Simulation summary

HSE06 on r2SCAN geometries run on amorphous In-Ga-Zn-O (In:Ga:Zn = 1:2:1), Ga atom (bonded to 4 O; 3.73 Å from the defect) at interstitial H (charge -1; as H on metal; nearest metals Zn at 1.8 Å, In at 1.9 Å, Zn at 2.8 Å, Ga at 3.0 Å and Zn at 3.2 Å) (remark: such values missed their lab check; a learned potential made the glass; usually not the lowest form at this charge; includes a lasting rearrangement of the glass) finished: gallium-71 quadrupolar coupling C_Q = 18.9 MHz
LAK on r2SCAN geometries run on low-density amorphous InGaZnO4 (5.24 g/cm³), Ga atom (bonded to 4 O; 3.27 Å from the defect) at interstitial H (charge +1; as a hydroxyl; nearest metals Ga at 2.3 Å, Zn at 2.6 Å, Zn at 2.8 Å, Ga at 3.3 Å and In at 3.5 Å) (remark: such values missed their lab check; a learned potential made the glass) finished: gallium-71 quadrupolar coupling C_Q = 14.3 MHz
LAK on r2SCAN geometries run on amorphous In-Ga-Zn-O (In:Ga:Zn = 2:1:2), Ga atom (bonded to 4 O; 2.34 Å from the defect) at an O vacancy (charge +2; the missing O was bonded to 2 Ga and 1 Zn; nearest metals Zn at 2.1 Å, Ga at 2.3 Å, Ga at 2.8 Å, Zn at 3.1 Å and In at 3.1 Å) (remark: such values missed their lab check; a learned potential made the glass) finished: gallium-71 quadrupolar coupling C_Q = 20.9 MHz
LAK on r2SCAN geometries run on amorphous In-Ga-Zn-O (In:Ga:Zn = 1:4:1), Ga atom (bonded to 5 O; 3.99 Å from the defect) at interstitial H (charge -1; as H on metal; nearest metals Zn at 1.6 Å, Ga at 1.8 Å, Ga at 2.7 Å, Ga at 3.4 Å and Ga at 3.4 Å) (remark: such values missed their lab check; a learned potential made the glass; usually not the lowest form at this charge) finished: gallium-71 quadrupolar coupling C_Q = 19.1 MHz
LAK on r2SCAN geometries run on amorphous In-Ga-Zn-O (In:Ga:Zn = 2:3:1), Ga atom (bonded to 4 O; 3.97 Å from the defect) at an O vacancy holding two H (charge 0; as two H on metals; the missing O was bonded to 1 In and 2 Ga; nearest metals Ga at 1.8 Å, In at 2.1 Å, Ga at 2.5 Å, Zn at 3.3 Å and Ga at 3.4 Å) (remark: such values missed their lab check; a learned potential made the glass) finished: gallium-71 quadrupolar coupling C_Q = -12.6 MHz
r2SCAN run on a-GaZnO (Ga:Zn = 5:1), Ga atom (with a share of the trapped electrons; neighbours O at 1.83, 1.93 and 1.94 Å; nearest metal Ga at 2.58 Å; 1.51 Å from the defect) at an O vacancy (charge 0; the missing O was bonded to 3 Ga; nearest metals Ga at 1.4 Å, Ga at 1.5 Å, Ga at 2.1 Å, Ga at 3.2 Å and Ga at 3.3 Å) (remark: such values missed their lab check; a learned potential made the glass) finished: gallium-71 quadrupolar coupling C_Q = -22.1 MHz, asymmetry ηQ of the quadrupole coupling tensor = 0.49
LAK on r2SCAN geometries run on amorphous In-Ga-Zn-O (In:Ga:Zn = 1:1:4), Ga atom (bonded to 5 O; 3.71 Å from the defect) at an O vacancy (charge 0; the missing O was bonded to 1 In and 3 Zn; nearest metals Zn at 1.5 Å, Zn at 1.7 Å, Zn at 1.8 Å, In at 2.3 Å and Zn at 3.3 Å) (remark: such values missed their lab check; a learned potential made the glass) finished: gallium-71 quadrupolar coupling C_Q = -13.5 MHz
HSE06 on r2SCAN geometries run on Ga2O3 in the amorphous phase, Ga atom (bonded to 4 O; 3.73 Å from the defect) at an O vacancy (charge 0; the missing O was bonded to 3 Ga; nearest metals Ga at 1.3 Å, Ga at 1.8 Å, Ga at 1.9 Å, Ga at 3.2 Å and Ga at 3.4 Å) (remark: such values missed their lab check; a learned potential made the glass; includes a lasting rearrangement of the glass) finished: gallium-71 quadrupolar coupling C_Q = -19.2 MHz
r2SCAN with semicore states run on amorphous In-Ga-Zn-O (In:Ga:Zn = 2:2:1), Ga atom (bonded to 6 O at 1.95 to 2.05 Å), quenched, defect-free, sample ID 7 (remark: such values missed their lab check; a learned potential made the glass; the sign means little, as η is near 1) finished: gallium-71 quadrupolar coupling C_Q = 5.8 MHz
r2SCAN with semicore states run on amorphous In-Ga-Zn-O (In:Ga:Zn = 1:1:2), Ga atom (bonded to 4 O at 1.82 to 1.95 Å), quenched, defect-free, sample ID 1 (remark: such values missed their lab check; a learned potential made the glass) finished: gallium-71 quadrupolar coupling C_Q = -23.1 MHz
r2SCAN run on amorphous In-Ga-Zn oxide (In:Ga:Zn = 4:2:3), Ga atom (bonded to 4 O; 2.51 Å from the defect) at interstitial H (charge -1; as a hydroxyl; nearest metals Zn at 2.3 Å, Ga at 2.5 Å, Zn at 2.6 Å, In at 2.8 Å and Zn at 2.9 Å) (remark: such values missed their lab check; a learned potential made the glass; it may ionize in a larger cell; metals trap two of the electrons, and in HSE06 such forms are almost never as stable as charge +1; includes a lasting rearrangement of the glass) finished: gallium-71 quadrupolar coupling C_Q = 18.1 MHz, asymmetry ηQ of the quadrupole coupling tensor = 0.87
LAK on r2SCAN geometries run on a-InGaO (In:Ga = 1:5), Ga atom (bonded to 4 O; 2.25 Å from the defect) at interstitial H (charge -1; as H on metal; nearest metals Ga at 1.7 Å, Ga at 1.8 Å, Ga at 2.3 Å, Ga at 2.8 Å and In at 3.3 Å) (remark: such values missed their lab check; a learned potential made the glass; usually not the lowest form at this charge; the sign means little, as η is near 1) finished: gallium-71 quadrupolar coupling C_Q = 15.8 MHz
HSE06 on r2SCAN geometries run on amorphous Ga-Zn oxide (Ga:Zn = 1:1), Ga atom (bonded to 4 O; 2.41 Å from the defect) at interstitial H (charge -1; as H on metal; nearest metals Zn at 1.7 Å, Zn at 1.9 Å, Ga at 2.4 Å, Ga at 3.2 Å and Zn at 3.3 Å) (remark: such values missed their lab check; a learned potential made the glass; usually not the lowest form at this charge) finished: gallium-71 quadrupolar coupling C_Q = -17.0 MHz
LAK on r2SCAN geometries run on amorphous In-Ga-Zn-O (In:Ga:Zn = 1:3:2), Ga atom (bonded to 4 O; 3.89 Å from the defect) at interstitial H (charge -1; as a hydroxyl; nearest metals Zn at 2.5 Å, In at 2.7 Å, Ga at 2.8 Å, In at 2.8 Å and In at 3.0 Å) (remark: such values missed their lab check; a learned potential made the glass; metals trap two of the electrons, and in HSE06 such forms are almost never as stable as charge +1; includes a lasting rearrangement of the glass) finished: gallium-71 quadrupolar coupling C_Q = -14.1 MHz
HSE06 on r2SCAN geometries run on a-InGaO (In:Ga = 1:1), Ga atom (bonded to 4 O at 1.81 to 1.97 Å), quenched, defect-free, sample ID 3 (remark: such values missed their lab check; a learned potential made the glass) finished: gallium-71 quadrupolar coupling C_Q = 30.8 MHz
LAK on r2SCAN geometries run on amorphous In-Ga-Zn-O (In:Ga:Zn = 3:1:2), Ga atom (bonded to 4 O; 3.93 Å from the defect) at an O vacancy (charge +2; the missing O was bonded to 2 In and 1 Ga; nearest metals Ga at 2.4 Å, In at 2.6 Å, Ga at 3.2 Å, In at 3.3 Å and Zn at 3.4 Å) (remark: such values missed their lab check; a learned potential made the glass) finished: gallium-71 quadrupolar coupling C_Q = 16.7 MHz
r2SCAN run on amorphous In-Ga-Zn oxide (In:Ga:Zn = 10:1:1), Ga atom (bonded to 5 O; 3.99 Å from the defect) at an O vacancy holding one H (charge -1; as H on metal; the missing O was bonded to 3 In and 1 Zn; nearest metals In at 1.7 Å, In at 2.0 Å, In at 2.3 Å, In at 3.5 Å and In at 3.9 Å) (remark: such values missed their lab check; a learned potential made the glass; it may ionize in a larger cell; metals trap two of the electrons, and in HSE06 such forms are almost never as stable as charge +1) finished: gallium-71 quadrupolar coupling C_Q = 16.4 MHz, asymmetry ηQ of the quadrupole coupling tensor = 0.13
HSE06 on r2SCAN geometries run on amorphous Ga-Zn oxide (Ga:Zn = 1:2), Ga atom (bonded to 4 O; 3.80 Å from the defect) at interstitial H (charge -1; as a hydroxyl; nearest metals Ga at 2.3 Å, Zn at 2.3 Å, Zn at 2.4 Å, Zn at 2.6 Å and Zn at 2.7 Å) (remark: such values missed their lab check; a learned potential made the glass; metals trap two of the electrons, and in HSE06 such forms are almost never as stable as charge +1; includes a lasting rearrangement of the glass) finished: gallium-71 quadrupolar coupling C_Q = 27.4 MHz
LAK on r2SCAN geometries run on amorphous In-Ga-Zn oxide (In:Ga:Zn = 5:1:6), Ga atom (with a share of the trapped electrons; neighbours O at 1.86, 1.89 and 1.90 Å; nearest metal In at 2.59 Å; 1.49 Å from the defect) at an O vacancy (charge 0; the missing O was bonded to 2 In and 1 Ga; nearest metals Ga at 1.5 Å, In at 1.8 Å, Zn at 3.2 Å, In at 3.3 Å and Zn at 3.4 Å) (remark: such values missed their lab check; a learned potential made the glass; includes a lasting rearrangement of the glass; the sign means little, as η is near 1) finished: gallium-71 quadrupolar coupling C_Q = 12.5 MHz, asymmetry ηQ of the quadrupole coupling tensor = 0.97